DFT results

We ran ωB97M-V//r²SCAN+rVV10 on WCl₅ adsorbed on low-cristobalite SiO₂(101) with a surface Si–CH₃ density of 4.9 nm⁻² (coverage 0.61 per nm², intact) (remark: not checked against measurements; at best metastable, as a reacted form is lower in r2SCAN+rVV10) and found that its adsorption energy (negative if bound) is -0.46 eV.
When acetylacetone (enol) adsorbed on bare amorphous HfO2 (coverage 0.84 per nm², intact) is calculated with RPBE-D3//r²SCAN+rVV10 (remark: not checked against measurements; one small patch, and a learned potential made the glass; at best metastable, as a reacted form is lower in r2SCAN+rVV10), the adsorption energy (negative if bound) is -1.62 eV.